Computed values

Nb2MoNi (space group P4/mmm), (110) surface, 4.5 Å film | vdW-DF-C09 (remark: doubtful: it includes the strain energy of another functional's geometry) | surface energy per unit area: 2.69 J m⁻²
InGaPSb (space group Pmm2), (100) surface, 18.9 Å film | PBEsol | surface energy per unit area: 0.38 J m⁻²
Sc4Zn3Si (space group R-3m), (10-10) surface, 4.0 Å film | HSE06 (remark: doubtful: it includes the strain energy of another functional's geometry) | surface energy per unit area: 1.42 J m⁻²
intermetallic HfPt₂Cu (space group I4/mmm), (100) surface plane, t_film = 4.0 Å | r2SCAN | surface energy per unit area: 2.24 J m⁻²
Mg2AgAlS4 (space group I-42m), (100) surface, 14.2 Å film | PBEsol+D3(BJ) (remark: doubtful: it includes the strain energy of another functional's geometry) | surface energy per unit area: 1.19 J m⁻²
Ga₃As₂Sb (space group P31m), (10-10) surface plane, t_film = 6.2 Å | PET-MAD-S 1.6 (machine-learned potential) | surface energy per unit area: 0.57 J m⁻²
intermetallic ScZrNi₂ (space group Fm-3m), (110) surface plane, t_film = 6.7 Å | r2SCAN | surface energy per unit area: 1.49 J m⁻²
rubidium manganese iodide (Rb₂MnI₆) (space group Fm-3m), (111) surface plane, t_film = 6.4 Å | r2SCAN+rVV10 | surface energy per unit area: 0.15 J m⁻²
scandium tungsten oxide (ScWO₄) (space group Cmmm), (010) surface plane, t_film = 13.9 Å | r2SCAN | surface energy per unit area: 0.76 J m⁻²
scandium aluminum germanide (ScAlGe) (space group P4/nmm), (100) surface plane, t_film = 3.9 Å | HSE06 (remark: doubtful: it includes the strain energy of another functional's geometry) | surface energy per unit area: 1.27 J m⁻²
intermetallic NbNi₂ (space group P6₃/mmc), (10-10) surface plane, t_film = 4.1 Å | SevenNet-0 (machine-learned potential) | surface energy per unit area: 1.85 J m⁻²
intermetallic Nb₅Cr (space group Cmmm), (010) surface plane, t_film = 13.4 Å | r2SCAN | surface energy per unit area: 2.18 J m⁻²
Ba2CdTeO6 (space group Fm-3m), (110) surface, 11.8 Å film | HISS+SOC (remark: doubtful: it includes the strain energy of another functional's geometry) | surface energy per unit area: 1.11 J m⁻²
intermetallic Ta₁₁W (space group Cmmm), (010) surface plane, t_film = 6.9 Å | r2SCAN+SOC (remark: doubtful: it includes the strain energy of another functional's geometry) | surface energy per unit area: 2.64 J m⁻²
AuAg₂SiSe₄ (space group I-42m), (100) surface plane, t_film = 5.8 Å | r2SCAN | surface energy per unit area: 0.32 J m⁻²
t-HfO₂, (101) surface plane, t_film = 11.7 Å | SevenNet-l3i5 (machine-learned potential) | surface energy per unit area: 1.07 J m⁻²
Rh (space group R-3m), (0001) surface plane, t_film = 13.1 Å | HSE06 (remark: doubtful: it includes the strain energy of another functional's geometry) | surface energy per unit area: 2.00 J m⁻²
Al₂BiSbO₈ (space group Cmmm), (100) surface plane, t_film = 9.6 Å | r2SCAN+rVV10 (remark: doubtful: it includes the strain energy of another functional's geometry) | surface energy per unit area: 2.23 J m⁻²
TiSiSb (space group P4/nmm), (100) surface plane, t_film = 9.0 Å | PBEsol | surface energy per unit area: 1.65 J m⁻²
PdAu2Cu2Zn2 (space group C2/m), (001) surface, 18.8 Å film | PET-OMAD-S (machine-learned potential) | surface energy per unit area: 1.54 J m⁻²
CdGaAsS (space group R3m), (11-20) surface plane, t_film = 4.0 Å | MS-B86bl (remark: doubtful: it includes the strain energy of another functional's geometry) | surface energy per unit area: 0.30 J m⁻²
USbTe (space group P4/nmm), (100) surface plane, t_film = 4.2 Å | PBEsol | surface energy per unit area: 0.82 J m⁻²
perovskite SrIrO₃, (001) surface plane, t_film = 5.5 Å | HSE06 (remark: doubtful: it includes the strain energy of another functional's geometry) | surface energy per unit area: 1.16 J m⁻²
MgAg₂GeTe₄ (space group I-42m), (100) surface plane, t_film = 12.7 Å | PBEsol | surface energy per unit area: 0.42 J m⁻²